DFT results

Pd3Cu3Sn2 [R-3m] by DFT-r2SCAN (remark: doubtful: it includes the strain energy of another functional's geometry) → E$_{f}$ -0.2 eV atom⁻¹
Rb3NaLi4S4 [P-43m] by DFT-r2SCAN (remark: doubtful: it includes the strain energy of another functional's geometry) → E$_{f}$ -1.1 eV atom⁻¹
BAlP2 [R3m] by PW91 (remark: doubtful: it includes the strain energy of another functional's geometry) → E$_{f}$ -0.3 eV atom⁻¹
BaH2 [Pnma] by DFT-r2SCAN → E$_{f}$ -0.6 eV atom⁻¹ [measured: formation enthalpy = -40.9 kcal/mol, or -0.591 eV/atom (distorted PbCl2 type)]
trigonal RuCoVSi$_{6}$ [P3m1] by optB86b-vdW (remark: doubtful: it includes the strain energy of another functional's geometry) → E$_{f}$ -0.3 eV atom⁻¹
rhombohedral Pb$_{4}$Sn$_{3}$Se$_{7}$ [R$\bar{3}$m] by DFT-r2SCAN → E$_{f}$ -0.6 eV atom⁻¹
trigonal RuZr$_{3}$Ni$_{2}$Si$_{3}$ [P3m1] by SevenNet-0 (machine-learned potential) → E$_{f}$ -0.5 eV atom⁻¹
hexagonal ordered Hf$_{0.5}$Zr$_{0.5}$N [P$\bar{6}$m2], P-6m2 order with 25% unlike pairs by DFT-r2SCAN (remark: doubtful: it includes the strain energy of another functional's geometry) → E$_{f}$ -2.0 eV atom⁻¹